DFT results

PBE+D3 run on Sn₄S₃Se₂Te₃ [Pm], Br_Se (site 1 of 2), substituted fraction x = 1/4 finished: substitution energy = -0.77 eV
PET-OMat-S (machine-learned potential) run on Mg₄ZnO₅ [R-3m], Li_Mg (site 2 of 2), substituted fraction x = 1/16 finished: substitution energy = 2.04 eV
vdW-DF-C09 run on WMoSSe₃ [P3m1], Nb_Mo, substituted fraction x = 1/4 (remark: doubtful: it includes the strain energy of another functional's geometry) finished: substitution energy = -0.77 eV
PW91 run on tin monocarbide (SnC) [P3m1], O_C (site 1 of 3), substituted fraction x = 1/12 (remark: doubtful: it includes the strain energy of another functional's geometry) finished: substitution energy = -2.10 eV
r²SCAN+rVV10 run on calcium dichloride (CaCl₂) [R-3m], Br_Cl, substituted fraction x = 1/32 (remark: doubtful: it includes the strain energy of another functional's geometry) finished: substitution energy = 0.44 eV
DFT (r2SCAN) run on Mo [Im-3m], In substituting for Mo, 1 in 32 finished: substitution energy = 0.82 eV
DFT-PBE run on iron triantimonide (FeSb₃) [Im-3], Bi_Sb, substituted fraction x = 1/24 (remark: doubtful: it includes the strain energy of another functional's geometry) finished: substitution energy = 0.39 eV
SevenNet-0 (machine-learned potential) run on InGaZnO4 [R3m], Cd substituting for Ga, 1 in 4 finished: substitution energy = 3.18 eV